PBE0-D3(BJ)//ωB97X-D3(BJ) gives the gas-phase ion-pair formation e⁻ + TaCl5(CO) → TaCl5⁻ + CO⁺ + e⁻ (remark: not checked against measurements) a thermodynamic threshold (T = 0 K) of 11.93 eV. harmonic transition-state theory on r2SCAN+rVV10//rev-vdW-DF2 predicts that the elementary step cyclo[C(CH2CH3)CCHCHCH]* → cyclo[C(CHCH3)CCHCHCH]* + H* on the Ru(10-15) surface (remark: the same calculation in rev-vdW-DF2 missed its lab check on barriers) has a base-10 logarithm of the forward reaction rate constant in s⁻¹ at 200 °C of 8.8, a base-10 logarithm of the forward reaction rate constant in s⁻¹ at 300 °C of 9.5, a base-10 logarithm of the forward reaction rate constant in s⁻¹ at 400 °C of 10.0 and a log10(k_rev/s⁻¹) at 300 °C, per site at unit coverages of 5.5. r2SCAN gives a Ru atom (bonded to 1 O at 2.17 Å, 9 Ru at 2.62 to 2.75 Å and 1 Hf at 3.57 Å; in the electrode's outer plane) in a stack of Ru/a-HfO2/Ru junction with (0001)-oriented electrodes (remark: one small model of the interface; the stack has a lower, rebuilt form) a q_Bader(Ru) in the ground state of 0.14 e. HSE06 gives the Re_Hf defect in monoclinic hafnium dioxide in P21/c (net spin 2 μB at charge -1 and 3 μB at charge -2) (remark: a lower electronic state was found; one charge is never the lowest (negative U); the spin is unsure; the host also self-traps holes; such energies were too low in their lab check) a vertical PL energy, valence band hole captured by the defect at q = -2 of 2.83 eV. binary-encounter-Bethe (BEB) theory on Hartree-Fock orbitals with an ωB97M-V threshold predicts that gaseous Si(OMe)3(O2CH) (name: (formato)trimethoxysilane) (remark: not checked against measurements) has a peak electron-impact total ionization cross section (TICS) of 18.7 Å² and an electron impact energy at maximum σ_ion of 90 eV. LC-ωPBE-D3(BJ)/SMD//B3LYP-D4 predicts that In(OH)2(H2O)–AsH2 + H2O (aqueous In–As cleavage, InAs cluster model) (3 further explicit waters, in pure water, hydrolysis) (remark: this method missed its lab check; includes the metal's uptake of water; the metal may hold too few waters) has a ΔG(separated reactants → reactant complex) at 25 °C of 2.8 kJ mol⁻¹, a relative Gibbs free energy of transition state 1 (H transfer, 25 °C, separated reactants = 0) of 79.5 kJ mol⁻¹, a free energy of the intermediate with respect to the isolated reactants at 25 °C (bond unbroken, no new group on the metal center except water) of 30.6 kJ mol⁻¹, a ΔG‡(TS2) with respect to the separated reactants for In–As bond scission at 25 °C of 45.9 kJ mol⁻¹ and a product-complex free energy at 25 °C, referenced to the free reactants of 37.8 kJ mol⁻¹. rev-vdW-DF2 predicts that Hf(NEtMe)4 adsorbed on bare CoSi2(111), ending in a Si-Co-Si trilayer (coverage 0.91 per nm², intact) has a d_min(N_ads-Si_surf) of 1.89 Å. collision theory for hard spheres 5 Å across gives the gas-phase abstraction Pt(CH3)2(cod) + OH → Pt(CH2)(CH3)(cod) + H2O (cod: 1,5-cyclooctadiene) (remark: not checked against measurements; no saddle was found, and the real rate may be far lower) an upper bound on log10(k_∞/cm³ molecule⁻¹ s⁻¹) at 100 °C of -9.3, an upper bound on log10(k_∞/cm³ molecule⁻¹ s⁻¹) at 200 °C of -9.2, an upper bound on log10(k_∞/cm³ molecule⁻¹ s⁻¹) at 300 °C of -9.2 and an upper bound on log10(k_∞/cm³ molecule⁻¹ s⁻¹) at 400 °C of -9.1.